DFT results

Compound; Symmetry; Method; Result
trigonal aluminum vanadate (AlVO4); P3_121; r²SCAN; total magnetic moment per atom 0.0 μ_B/atom
MgTaRh2; Fm-3m; PBE; "density 10.97 g/cc; E_compound − E_competing phases -70 meV atom⁻¹; cohesive energy of the solid 5.83 eV per atom; N(E_F) 0.80 per eV per atom"
monoclinic CsNa2BP2; Cm; r²SCAN+rVV10; ΔH_f -0.5 eV per atom
EuO2H; R-3m; PBE; "density 5.81 g/cc; E_compound − E_competing phases 79 meV atom⁻¹; cohesive energy of the solid 4.74 eV per atom; N(E_F) 1.13 per eV per atom"